{"compound": "InGaZnO4 (R3m) with Ta on 11.1% of the Ga sites (1.4×10²¹ cm⁻³)", "system": "crystal with Ga and Zn in separate layers, periodic array of neutral dopants, at the undoped r2SCAN lattice, no spin-orbit coupling", "method": "LAK on r²SCAN geometries", "remark": "the same calculation in HSE06 missed its lab check", "free-carrier optical mass for light polarised along c (rigid-band host, equal electron concentration) [m₀]": 0.957, "basal-plane (⊥ c) electron conductivity mass of the pristine host under equivalent rigid-band n-type doping [m₀]": 0.535}
{"compound": "P-doped 4H-SiC (P6₃mc, 1.3×10²¹ cm⁻³, 2.78% of Si sites substituted)", "system": "dopants: neutral and periodic, site: quasi-cubic, neighbors: 4 C, lattice: undoped r2SCAN, site symmetry: 3m, SOC: off", "method": "TASK on r²SCAN geometries", "remark": "the same calculation in HSE06 missed its lab check; another form is close in energy, and other methods may prefer it", "free-carrier optical mass for light polarised along c (rigid-band host, equal electron concentration) [m₀]": 0.631, "basal-plane (⊥ c) electron conductivity mass of the pristine host under equivalent rigid-band n-type doping [m₀]": 0.369}
{"compound": "2H-WSe2:As (P63/mmc, [As] = 5.0×10²⁰ cm⁻³, 1.56% of Se sites)", "system": "neutral dopants periodically arranged in the layered bulk, cell fixed to the undoped r2SCAN+rVV10 one, spin-orbit interaction omitted", "method": "r²SCAN on r²SCAN+rVV10 geometries", "remark": "the same calculation in HSE06 missed its lab check", "rigid-band c-axis hole optical mass of the dopant-free host at the same carrier concentration [m₀]": 1.22, "hole optical effective mass perpendicular to c from the rigid bands of the pristine host at equal carrier density [m₀]": 0.778}
{"compound": "Si3Ge in the P-4m2 structure with 6.25% substitution of Ge by In (7.5×10²⁰ cm⁻³)", "system": "periodically doped ordered alloy, neutral impurities, r2SCAN cell parameters from before doping, excluding SOC", "method": "TASK on r²SCAN geometries", "remark": "the same calculation in HSE06 missed its lab check", "rigid-band c-axis hole optical mass of the dopant-free host at the same carrier concentration [m₀]": 0.314, "hole optical effective mass perpendicular to c from the rigid bands of the pristine host at equal carrier density [m₀]": 0.315}
{"compound": "2H-WSe2 (P63/mmc) with Ta on 4.17% of the W sites (6.7×10²⁰ cm⁻³)", "system": "bulk layered crystal, periodic array of neutral dopants, at the undoped r2SCAN+rVV10 lattice, no spin-orbit coupling", "method": "TASK on r²SCAN+rVV10 geometries", "remark": "the same calculation in HSE06 missed its lab check", "rigid-band c-axis hole optical mass of the dopant-free host at the same carrier concentration [m₀]": 1.18, "hole optical effective mass perpendicular to c from the rigid bands of the pristine host at equal carrier density [m₀]": 0.708}
{"compound": "Si-substituted GaN (P63mc, Ga-site dopant fraction 2.78%, dopant concentration 1.2×10²¹ cm⁻³)", "system": "periodic charge-neutral doping, pristine r2SCAN lattice constants, SOC not included", "method": "LAK on r²SCAN geometries", "remark": "the same calculation in HSE06 missed its lab check", "free-carrier optical mass for light polarised along c (rigid-band host, equal electron concentration) [m₀]": 0.427, "basal-plane (⊥ c) electron conductivity mass of the pristine host under equivalent rigid-band n-type doping [m₀]": 0.478}
{"compound": "Sb-doped 4H-SiC (P6₃mc, 1.0×10²¹ cm⁻³, 2.08% of Si sites substituted)", "system": "periodically repeated neutral dopants, h site coordinated by 4 C, r2SCAN lattice constants of the pristine host, site symmetry 3m, no SOC", "method": "HSE06 on r²SCAN geometries", "remark": "this method missed its lab check; another form is close in energy, and other methods may prefer it", "free-carrier optical mass for light polarised along c (rigid-band host, equal electron concentration) [m₀]": 0.616, "basal-plane (⊥ c) electron conductivity mass of the pristine host under equivalent rigid-band n-type doping [m₀]": 0.364}
{"compound": "Si3Ge (P-4m2) with Bi on 6.25% of the Ge sites (7.5×10²⁰ cm⁻³)", "system": "ordered alloy, periodic array of neutral dopants, at the undoped r2SCAN lattice, no spin-orbit coupling", "method": "DFT-r2SCAN", "remark": "the same calculation in HSE06 missed its lab check", "free-carrier optical mass for light polarised along c (rigid-band host, equal electron concentration) [m₀]": 0.426, "basal-plane (⊥ c) electron conductivity mass of the pristine host under equivalent rigid-band n-type doping [m₀]": 0.453}
{"compound": "P-doped 4H-SiC (P6₃mc, 1.3×10²¹ cm⁻³, 2.78% of C sites substituted)", "system": "periodically repeated neutral dopants, h site coordinated by 4 Si, r2SCAN lattice constants of the pristine host, site symmetry 3m, no SOC", "method": "DFT-r2SCAN", "remark": "the same calculation in HSE06 missed its lab check; another form is close in energy, and other methods may prefer it", "free-carrier optical mass for light polarised along c (rigid-band host, equal electron concentration) [m₀]": 0.694, "basal-plane (⊥ c) electron conductivity mass of the pristine host under equivalent rigid-band n-type doping [m₀]": 0.376}
{"compound": "2H-MoS2:Ta (P63/mmc, [Ta] = 7.7×10²⁰ cm⁻³, 4.17% of Mo sites)", "system": "neutral dopants periodically arranged in the layered bulk, cell fixed to the undoped r2SCAN+rVV10 one, spin-orbit interaction omitted", "method": "LAK on r²SCAN+rVV10 geometries", "remark": "the same calculation in HSE06 missed its lab check", "rigid-band c-axis hole optical mass of the dopant-free host at the same carrier concentration [m₀]": 1.05, "hole optical effective mass perpendicular to c from the rigid bands of the pristine host at equal carrier density [m₀]": 0.781}
{"compound": "R3m InGaZnO4 with Ta substituted for 6.25% of the In atoms (7.7×10²⁰ cm⁻³)", "system": "layered Ga/Zn ordering, periodically repeated neutral impurities, r2SCAN lattice of the pure host crystal, spin-orbit coupling not included", "method": "LAK on r²SCAN geometries", "remark": "the same calculation in HSE06 missed its lab check", "free-carrier optical mass for light polarised along c (rigid-band host, equal electron concentration) [m₀]": 0.604, "basal-plane (⊥ c) electron conductivity mass of the pristine host under equivalent rigid-band n-type doping [m₀]": 0.456}
{"compound": "SnO2 (P42/mnm) with Cl on 3.12% of the O sites (1.7×10²¹ cm⁻³)", "system": "periodic array of neutral dopants, at the undoped r2SCAN lattice, site symmetry mm2, no spin-orbit coupling", "method": "DFT-r2SCAN", "remark": "the same calculation in HSE06 missed its lab check; another form is close in energy, and other methods may prefer it", "free-carrier optical mass for light polarised along c (rigid-band host, equal electron concentration) [m₀]": 0.399, "basal-plane (⊥ c) electron conductivity mass of the pristine host under equivalent rigid-band n-type doping [m₀]": 0.489}